rhombohedral Au1 C1 Nb2 (11-20) [R3m], 9.4 Å thin film by hybrid DFT (HSE06) => DOS near E_F (about ±0.2 eV) 0.437 states/eV per atom
tetragonal Co4 Ge6 Mn1 (001) [I-42m], 4.3 Å thin film by HISS (remark: doubtful) => E_vac − E_F 5.12 eV
tetragonal As1 Ba4 P1 (101) [P4/mmm], 17.6 Å thin film by hybrid DFT (HSE06) (remark: doubtful: it includes the strain energy of another functional's geometry) => surface energy γ 0.34 J m-2
wurtzite BP [P63mc], Br substituting for P, 4.17% Br by DFT (r2SCAN) (remark: doubtful: the cell's symmetry or starting geometry may have kept it from a lower structure) => unit cell dimension a 3.220 Å, lattice parameter c 5.302 Å, average nearest-neighbor distance at the 4-coordinate dopant site 2.291 Å, relative change in mean atomic volume 1.964 %